Computed values

When a Zn atom (bonded to 4 O; 3.06 Å from the defect) at an O vacancy holding one H (charge -1; as H on metal; the missing O was bonded to 2 Ga and 1 Zn; nearest metals Ga at 1.8 Å, Ga at 1.9 Å, Zn at 2.4 Å, Zn at 3.1 Å and Zn at 3.3 Å) in amorphous InGaZnO4 of low density (5.24 g/cm³) is calculated with r2SCAN meta-GGA (remark: not checked against measurements; a learned potential made the glass; metals trap two of the electrons, and in HSE06 such forms are almost never as stable as charge +1; without the cell's charged background, about 0.2 eV higher per unit of positive charge; with the core hole its sign may differ), the initial-state Zn 1s binding-energy shift (relative to its element's mean in the defect-free film) is -0.02 eV and the initial-state Zn 1s binding-energy shift (relative to the same atom without the defect) is 0.24 eV.